Calculated properties

formula & symmetry & system & functional & remark & result \\
\hline
InGaZnO$_4$ with an amorphous structure & - & O atom (bonded to 2 In and 1 Ga; 3.83 Å from the defect) at an O vacancy holding one H (charge +1; as H on metal; the missing O was bonded to 2 In and 1 Zn; nearest metals In at 2.0 Å, In at 2.2 Å, Zn at 2.6 Å, Ga at 3.4 Å and Ga at 3.6 Å) & HSE06 on r2SCAN geometries & such values missed their lab check; a learned potential made the glass; includes a lasting rearrangement of the glass & quadrupole coupling C_Q of ¹⁷O 3.57 MHz \\
cluster of 3 Co atoms on the bare monoclinic HfO$_2$(-111) surface & - & lowest-energy geometry found, no chemical reaction with the support & GGA-PBEsol & the same calculation in r2SCAN+rVV10 missed its lab check & energy per atom relative to the bulk metal 2.28 eV; binding energy per atom against free atoms (positive if bound) 3.54 eV \\
a-WO$_3$ with 4.1 OH/nm² (W native oxide model) & - & reaction O-H* + Ru(tmm)(CO)3 → O-Ru(CO)3(tmm·H)* (Ru(tmm)(CO)3 = tricarbonyl(trimethylenemethane)ruthenium) at a full inhibitor layer of butylphosphonic acid (bound by BuPO3H2 + OH* → PC4H10O3* + H2O; 1.4 per nm²), less one molecule per cell,, in-plane cell area 1.46 nm² & rev-vdW-DF2//r2SCAN+rVV10 & not checked against measurements; one patch of a glass that a learned potential made & reaction energy (from the separated reactants to the adsorbed products) -1.10 eV \\
gas-phase dissociation S2 → S + S & - & parent molecule: disulfur & PBE0-D3(BJ)//ωB97X-D3(BJ) & not checked against measurements & bond dissociation energy at 0 K 4.60 eV \\
isolated neutral Sb–Tl atom pair & - & unrestricted formalism, lowest electronic state obtained & scalar-relativistic PBE0 & unlike r2SCAN's & net number of unpaired spins (0.5 Å apart) 2 \\
the reaction Mo(NH2)(CO)2* → Mo(CO)2* + NH2* on Mo/N-terminated β-Mo2N(001) & - & - & r2SCAN+rVV10//rev-vdW-DF2 & the same calculation in rev-vdW-DF2 missed its lab check; the surface itself rearranges & activation barrier from the adsorbed reactant 1.50 eV \\
Si & Fd-3m & Ti on Si's site at the coherent twin boundary on (111), charge 0 & HSE06 on r2SCAN geometries (VASP) & not checked against measurements & segregation energy (on the site nearest the fault plane, negative if bound) -0.027 eV; segregation energy (on the lowest site near the fault, negative if bound) -0.035 eV \\
gas-phase reaction [Lu(OiPr)3]2 → 2 Lu(OiPr)3 & - & - & a collision-limit estimate on PBE0-D3(BJ) & not checked against measurements & log10 of an upper bound on the high-pressure rate constant in s⁻¹ (200 °C) -10.0; log10 of an upper bound on the high-pressure rate constant in s⁻¹ (300 °C) -4.0; log10 of an upper bound on the high-pressure rate constant in s⁻¹ (400 °C) 0.2 \\
an isolated pair of neutral O and K atoms & - & lowest electronic state found, relative to the separate atoms & scalar-relativistic CCSD(T) & not checked against measurements & interaction energy (0.1 Å apart) 11206.8 eV; interaction energy (0.125 Å apart) 7870.5 eV; interaction energy (0.15 Å apart) 5809.0 eV; interaction energy (0.2 Å apart) 3432.4 eV; interaction energy (0.25 Å apart) 2160.7 eV; interaction energy (0.3 Å apart) 1433.0 eV \\
clean α-Al$_2$O$_3$(0001) & - & Si atom (bonded to 2 H and 2 I, and to O of the surface) of intact adsorbed SiH2I2, surface concentration Γ = 0.73 nm⁻² & HSE06 ΔSCF on r2SCAN+rVV10 geometries & not checked against measurements; at best metastable, as a reacted form is lower & core-level Si 2p3/2 binding-energy shift (relative to Si bonded to 2 H and 2 I in gaseous SiH2I2) -0.11 eV \\
fluorinated bixbyite In2O3(111), with 3.4 F per nm² & - & ligand transfer F* + Si(CH3)3(NMe2) → NMe2* + SiF(CH3)3, which hands NMe2 to a top In atom (originally bonded to 3 O and 3 F), 1.78 nm² cell & r2SCAN+rVV10 & - & Bader charge of the reacting In atom at the transition state 1.89 e; Bader charge of the reacting F atom at the transition state -0.88 e; Bader charge of the reacting Si atom at the transition state 2.98 e; Bader charge of the reacting N atom at the transition state -1.22 e \\
(01-12)-oriented InF$_3$ surface & - & reaction In* + 3 F* + 2 HI(g) → In vacancy + InFI2(g) + 2 HF(g) at a top In atom (originally bonded to 6 F), 1.17 nm² slab cell & rev-vdW-DF2//r2SCAN+rVV10 & r2SCAN+rVV10 missed its lab check on which materials etch & overall reaction energy per atom removed 2.37 eV \\
α-cristobalite SiO2(101) with 4.9 Si-H per nm² & - & etch step (*O)3SiH + HF(g) + HF(g) → (*O)3SiF + HF(g) + H2(g) (HF replacing H, with a second HF as the proton's relay), A$_{cell}$ = 1.63 nm² & transition-state theory on HSE06-D3(BJ)//r2SCAN+rVV10 with a CCSD(T) cluster correction & r2SCAN+rVV10 missed its lab check on barriers & log10 of the rate constant of crossing the barrier in s⁻¹ (from the adsorbed state, 25 °C) -16.6; log10 of the rate constant of crossing the barrier in s⁻¹ (from the adsorbed state, 250 °C) -4.6; log10 of the rate constant of crossing the barrier in s⁻¹ (from the adsorbed state, 600 °C) 1.8 \\
Ni substituting for Al at the coincidence interface of NiAl(110) with two sheets of graphene & - & 9:20 surface-cell matching with a 30° twist, graphene strained in plane by 0.8% and -1.2%, one antisite per 1.04 nm² & rev-vdW-DF2 & the same calculation in r2SCAN missed its lab check; an idealized interface, with no sites tried inside the graphene & Rice-Wang change in the work of separation per antisite atom (negative if embrittling) (antisite atom on the NiAl fracture surface) 0.00 eV \\
gas-phase dissociative ionization e⁻ + GeCpCl3 → GeCl3⁺ + Cp + 2 e⁻ & - & - & PBE0-D3(BJ)//ωB97X-D3(BJ) & not checked against measurements & thermochemical threshold energy at 0 K 11.00 eV \\
TiCl2 adsorbed on Si-terminated TiSi(210) (axes b < c < a) & - & - & rev-vdW-DF2 & - & net Bader charge on the adsorbate -0.08 e; work function change on adsorption (one adsorbate per 0.97 nm²) -0.02 eV; highest harmonic wavenumber of the adsorbate 380 cm-1 \\
Σ17(223) symmetric tilt grain boundary with rotation axis [1-10] in bcc tungsten & - & - & GGA-PBEsol & not checked against measurements & work of separation 5.53 J/m² \\
N on O's site in amorphous Ga2O3 & - & at an O site originally bonded to Ga at 1.82 Å, Ga at 1.91 Å, Ga at 1.95 Å, Fermi level at the conduction band minimum, against ½N2 and ½O2 & r²SCAN & a learned potential made the glass; not checked against measurements, and a related check on crystals missed; one site in one model & formation energy (charge +1) 6.19 eV; formation energy (charge -1) 3.99 eV \\
In segregated at the Σ7 (21-30)[0001] symmetric tilt grain boundary in hcp Ru & - & substitutional at a Ru site 2.3 Å from the GB plane, one solute per 0.61 nm² & r²SCAN & this method missed its lab check & segregation energy from a substitutional site in bulk Ru (negative if bound) -0.85 eV \\
zinc-blende GaSb & F-43m & P interstitial & r2SCAN+rVV10 & the spin is unsure; a lower state may be missing & unpaired electrons (charge +1) 0.0; unpaired electrons (charge 0) 1; unpaired electrons (charge -1) 0.0; local moment on the P atom (charge 0, in its PAW sphere) 0.17 μB \\
B⁻ production from gas-phase BS by electron attachment with S atom loss & - & - & CCSD(T)//ωB97X-D3(BJ) & not checked against measurements & thermochemical threshold energy at 0 K 5.38 eV \\
amorphous SiCN:H dielectric whose H atomic fraction is 39% (represented by Si$_{36}$N$_{22}$C$_{28}$H$_{54}$) & - & one H2 molecule, most stable site in a single supercell, center 2.32 Å from the nearest unperturbed host atom, shortest guest–host distance d(H–H) = 2.29 Å & r2SCAN on r2SCAN+rVV10 geometries & not checked against measurements; the glass is a bond-switching model & solution energy (from the free gas, negative if bound) -0.01 eV \\
atomic Cl adsorbed on β-Si3N4(0001) with 6.0 Cl and 6.0 NH per nm² & - & coverage 0.67 per nm² & HSE06-D3//r2SCAN+rVV10 & not checked against measurements & adsorption energy (negative if bound) -0.27 eV; adsorption energy (against half a free Cl2 molecule) 1.04 eV \\
bare Cu(111) & - & surface Cu atom (bonded to 9 Cu, and to Ge of the adsorbate; 0.1 Å below the adsorbate-free surface's top heavy atom) beside intact adsorbed GeF4, coverage 1.14 per nm² & PBEsol ΔSCF on r2SCAN+rVV10 geometries & its lab check passed, but had no case like this; at best metastable, as a reacted form is lower & core-level Cu 2p3/2 binding energy (from the Fermi level, calibrated to one measured line) 932.98 eV; core-level Cu 2p3/2 binding-energy shift (relative to the substrate's own line) 0.17 eV \\
isolated neutral Fe–Sr atom pair & - & lowest-lying state found, classical elastic scattering, repulsive part of the interaction, Fe initially at rest, vs. Sr lab kinetic energy & scalar-relativistic r2SCAN & not checked against measurements & nuclear stopping cross section (at 257 eV) 447 eV Å²; nuclear stopping cross section (at 771 eV) 861 eV Å²; nuclear stopping cross section (at 2569 eV) 1620 eV Å²; nuclear stopping cross section (at 7707 eV) 2480 eV Å² \\
the gas-phase dissociative ionization e⁻ + Si(OMe)2(OiPr) → Si(OMe)(OiPr)⁺ + OCH3 + 2 e⁻ & - & - & PBE0-D3(BJ)//ωB97X-D3(BJ) & not checked against measurements & thermochemical threshold energy at 0 K 10.96 eV \\
interstitial H at the coincidence interface of B20 CoSi(001) with two sheets of graphene & - & one solute atom per 0.77 nm², matched at 4:15 surface cells, rotated by 15°, graphene strained by 0.8% and -3% & r2SCAN+rVV10 & not checked against measurements; an idealized interface, with no sites tried inside the graphene; may not be fully relaxed; the host has moments that may be an artifact; the interface was relaxed in a higher electronic state & free-surface segregation energy from an interstitial site in bulk CoSi (negative if bound) (solute on the CoSi fracture surface) -1.29 eV \\
second Si–N cleavage intermediate of Si(NH$_2$)$_3$-NHSiH$_3$ (SiN_x cluster model) in aqueous medium with HF as the attacking reagent & - & 3 further explicit waters, etchant at 1 mol/L, associative path; at this point: adduct & B3LYP-D4/C-PCM & - & Si-N distance (bond to the leaving group) 1.864 Å; Si-F distance (new bond) 1.711 Å; angle between the new bond and the bond to the leaving group 89 degrees \\
gas-phase dissociative electron attachment e⁻ + SiH2F(NsBu2) → SiH2(NsBu2)⁻ + F & - & - & PBE0-D3(BJ)//ωB97X-D3(BJ) & not checked against measurements & thermochemical threshold energy at 0 K 5.32 eV \\
gas-phase protolysis Ir(MeCp)(chd) + HCOOH → Ir(HCOO)(chd) + MeCpH & - & MeCpH: 1-methylcyclopentadiene, chd: 1,3-cyclohexadiene & ωB97M-V//ωB97X-D3(BJ) & this method missed its lab check on transition metals' reaction enthalpies & reaction enthalpy at 298 K 122.5 kJ/mol; Gibbs energy of reaction at 100 °C and 1 bar 115.2 kJ/mol; Gibbs energy of reaction at 200 °C and 1 bar 113.3 kJ/mol; Gibbs energy of reaction at 300 °C and 1 bar 111.4 kJ/mol; Gibbs energy of reaction at 400 °C and 1 bar 109.5 kJ/mol \\
monoclinic (P21/c) Hf0.5Zr0.5O2 with S on 6.25% of the anion sites & - & stress-free, one quasi-random Hf16Zr16O60S4 cell & r2SCAN+rVV10 & - & mean Born effective charge of Hf 5.26 e; mean Born effective charge of Zr 5.25 e; mean Born effective charge of O -2.67 e; mean Born effective charge of S -2.01 e \\
the gas-phase silylation RuOF4 + Si2H6 → RuO(SiH3)F3 + SiH3F & - & - & ωB97X-D3(BJ) & - & Ru-F distance (reacting bond in the first reactant) 1.83 Å; Ru-F Mayer bond order (reacting bond in the first reactant) 0.83; Hirshfeld charge on the Ru in the first reactant 1.00 e; Si-Si distance (reacting bond in the second reactant) 2.33 Å; Si-Si Mayer bond order (reacting bond in the second reactant) 0.95; Hirshfeld charge on the Si at the reaction site in the second reactant 0.2 e \\